Compound, Space group, Case, Theory, Remark, Result
beta-Ga₂O₃, -, "Ge substituting for Ga next to a missing Ga atom, q = -1, S = 1/2, at the Ga site with 4 O neighbors (avg. 1.84 Å) and the Ga site with 4 O neighbors (avg. 1.84 Å), approximately Cs symmetry", DD-PBE0 on HSE06 geometries, this charge is never the stable one, N↑ − N↓ summed over all Ga atoms -0.01 electrons; N↑ − N↓ summed over all Ge atoms 0.00 electrons; N↑ − N↓ summed over all O atoms 1.02 electrons
2H-MoS₂, -, "B substituting for S, at the chemical-potential limit giving the lowest formation energy, Δμ(B) = -0.2 eV, Δμ(S) = -1 eV (elemental references)", r²SCAN+rVV10 with HSE06 band edges + a hydrogenic model with r²SCAN's band mass, not checked against measurements, energy of formation for net charge 0 with the electron chemical potential at the VBM 3.38 eV
SiGe (F-43m) with a substitutional bismuth concentration of 1.5×10²¹ cm⁻³ (6.25% of the silicon sublattice), -, "neutral dopants arranged periodically in an ordered alloy, fixed undoped r2SCAN cell, without spin-orbit interaction", TASK on r²SCAN geometries, not checked against measurements, conduction band energy at the L point with respect to the CBM in the pristine host 0.541 eV
InGaZnO4, P2/m, "Sn on In's site next to a vacancy of Zn, Ga and Zn ordered in rows, charge 0, spin 1/2, on the In site with 6 O at a mean 2.19 Å, about C1 symmetry, nucleus: Ga with 4 O at 1.82 to 1.89 Å, 2.41 Å from the atom with the most spin", DD-PBE0 on HSE06 geometries, this charge is never the stable one; the isotropic part lacks core polarization, Fermi contact term for ⁶⁹Ga -54.3 MHz; ⁶⁹Ga anisotropic hyperfine parameter b (A∥ = a + 2b) 1.05 MHz